| crystal | space group | functional | result |
|---|---|---|---|
| BaBi3 | Cmcm | r²SCAN+rVV10 | average Bader charge of Ba 1.19 e; average Bader charge of Bi -0.40 e |
| La4ZnGeO | Cmcm | r²SCAN | average Bader charge of La 1.28 e; average Bader charge of Zn -1.69 e; average Bader charge of Ge -2.00 e; average Bader charge of O -1.45 e |
| lanthanum indium germanide (La2In5Ge) | Pbam | r²SCAN | average Bader charge of La 1.27 e; average Bader charge of In -0.33 e; average Bader charge of Ge -0.89 e |
| cesium potassium technetium oxide (Cs3KTc2O8) | C2/m | r²SCAN | average Bader charge of Cs 0.88 e; average Bader charge of K 0.87 e; average Bader charge of Tc 2.34 e; average Bader charge of O -1.02 e |
| titanium chromium antimonide (Ti5CrSb2) | I4/mcm | r²SCAN | average Bader charge of Ti 0.98 e; average Bader charge of Cr -1.46 e; average Bader charge of Sb -1.71 e |
| copper chromium selenide (CuCrSe2) | R3m | r²SCAN | average Bader charge of Cu 0.44 e; average Bader charge of Cr 1.24 e; average Bader charge of Se -0.84 e |
| francium bismuth sulfide (FrBiS2) | R-3m | r²SCAN+rVV10 | average Bader charge of Fr 0.79 e; average Bader charge of Bi 1.38 e; average Bader charge of S -1.09 e |
| Ti2Ni3Si4 | Cmce | r²SCAN | average Bader charge of Ti 1.37 e; average Bader charge of Ni -0.84 e; average Bader charge of Si -0.05 e |
| beta-La2WO6 | P212121 | r²SCAN | average Bader charge of La 2.21 e; average Bader charge of W 3.11 e; average Bader charge of O -1.25 e |
| barium palladium arsenide (BaPd8As4) | I4/m | r²SCAN | average Bader charge of Ba 1.40 e; average Bader charge of Pd -0.15 e; average Bader charge of As -0.05 e |
| Ba2Mg6PdGa intermetallic | R-3m | r²SCAN | average Bader charge of Ba 1.06 e; average Bader charge of Mg 1.02 e; average Bader charge of Pd -4.48 e; average Bader charge of Ga -3.76 e |
| SrCa2SnSe4 | P2/m | r²SCAN+rVV10 | average Bader charge of Sr 1.49 e; average Bader charge of Ca 1.50 e; average Bader charge of Sn 0.96 e; average Bader charge of Se -1.36 e |